First-principles data

Ca4GeS5 (I4) | HSE06 | calculated lowest direct band-gap energy E_dir: 3.052 eV | hole conductivity effective mass (directional harmonic mean): 0.577 m_e
CaPtWO6 (P312, No. 149) | r2SCAN | density ρ: 7.316 g/cm^3 | mean nearest-neighbour distance: 1.986 Å | unit-cell parameter a: 5.203 Å | unit-cell edge length c: 4.987 Å | average nearest-neighbor distance at the 6-coordinate Ca site: 2.380 Å
ordered ZnS0.625Te0.375 (P3m1, No. 156) | PBEsol | c33: 126.1 GPa | c44: 22.99 GPa | Poisson's ratio (Voigt–Reuss–Hill average): 0.306 | polycrystalline longitudinal sound velocity: 4.529 km/s | vt (polycrystal): 2.393 km/s | Debye characteristic temperature from elastic data: 282.9 K
MoRe8 (I4/mmm, No. 139) | vdW-DF-cx | calculated band-gap energy: 0.00 eV
Sr4Se2BrCl3 (Cm) | optB88-vdW (remark: doubtful) | hole conductivity effective mass (directional harmonic mean): 0.972 m_e
Nb4B2SnTe (P-6m2, No. 187) | MS-PBEl | mean density of states in a window of roughly ±0.2 eV centred on EF: 0.402 states/eV per atom
Fe6Co2NiPd3 (C2/m, No. 12) | PBEsol+DMFT | largest screened d-shell local moment in the paramagnetic phase: 2.389 μ_B | instantaneous d-shell moment (maximum over sites): 2.679 μ_B
ZrTi2AgIn2 (I4/mmm) | PBEsol | E_form: -0.18 eV atom⁻¹
Ti3WRu4 (P4/mmm, No. 123) | r2SCAN | mean density of states in a window of roughly ±0.2 eV centred on EF: 0.523 states/eV per atom
MgLa2 (I4/mmm, No. 139) | PBEsol | E_form: -0.04 eV atom⁻¹
Mn3ZnS2Te2 (R3m, No. 160), using the Cd3ZnS2Te2 cell parameters | N12 | total magnetic moment per atom: 1.84 μB per atom
Ca3AsFBr2 (P4/mmm, No. 123) | MS2 | E_form: -2.10 eV atom⁻¹